DFT results

HfO2(-111) (monoclinic, fluorinated, F coverage 18.3 nm⁻²), surface Hf atom (bonded to 3 O and 4 F, and to N of the adsorbate; 2.1 Å below the adsorbate-free surface's top heavy atom) beside intact adsorbed pyridine, at a coverage of 0.76/nm² by PBEsol ΔSCF on r2SCAN+rVV10 geometries (remark: its lab check passed, but had no case like this; the surface is metastable, as it has a lower form; its calibration, in a metal, may not carry over; a bond of the surface opens; less sure for a transition metal in a compound) => core-level Hf 4f7/2 binding energy (from the vacuum level of the adsorbate-free surface, calibrated to one measured line) 24.14 eV
N-transfer step from adsorbed CH3C(O)2N to the Cu(111) surface, CH3C(O)2N* → CH3C(O)O* + N* by harmonic transition-state theory on optB88-vdW//rev-vdW-DF2 (remark: the same calculation in rev-vdW-DF2 missed its lab check on barriers) => log10 of the forward rate constant in s⁻¹ (200 °C) 10.5, log10 of the forward rate constant in s⁻¹ (300 °C) 11.0, log10 of the forward rate constant in s⁻¹ (400 °C) 11.4, log10 of the backward rate constant in s⁻¹ (300 °C, per site at unit coverages) 1.7